DFT results

* RhTe2 (space group Pnma): DFT-PBEsol shear modulus 38 GPa, Young's modulus 97 GPa
* Ba2ZnMoO6 (space group Fm-3m), temperature: 900, bands: hse06, carriers: electrons, doping: 19: AMSET without the carriers' screening of phonons (r2SCAN's bands fitted to HSE06's, with spin-orbit coupling) mobility of electrons at 900 K by AMSET 1 cm²/(V s), mobility of electrons at 900 K by AMSET along the second-best axis 1 cm²/(V s), share of polar phonons in the pure crystal's scattering of electrons at 900 K 100 %, rate at which polar phonons scatter electrons in the pure crystal at 900 K 943.6 per ps, mobility with 10¹⁹ electrons per cm³ at 900 K by AMSET 1 cm²/(V s), conductivity with 10¹⁹ electrons per cm³ at 900 K by AMSET 1 S/cm
* BiRhSe (space group P213): r2SCAN+rVV10 volume 21.0 Å³ per atom
* AgCuLi2H4 (space group I-42m): hybrid DFT (HSE06) formation energy -0.17 eV per atom
* Au3Rb4Br (space group Im-3m), carriers: holes: a thermal average over PBEsol's bands (fitted to HSE06's) holes' conductivity mass on HSE06's bands 0.252 mₑ
* TiO2 (space group R3): r2SCANh calculated least direct gap 3.57 eV, density 4.76 g/cm³; vs experimental value: TiO2 (anatase, I41/amd): smallest direct gap 3.5 eV; TiO2 (rutile, P42/mnm): density 4.3 g/cm³ (298 K)
* BiInO3 (space group R3c), (11-20) surface: DFT (r2SCAN) surface energy 1.01 J/m²
* HfMg4N4 (space group P-1): DFT (r2SCAN) electrons' distance to the next band at their edge 1.44 eV, holes' least distance to the next band, among the states near their edge 0.21 eV, hole mass in the lightest direction 2.06 mₑ, hole mass in the heaviest direction 7.95 mₑ, distance from the holes' edge to the other spin's 0.00 eV, holes' distance to the next band at their edge 0.32 eV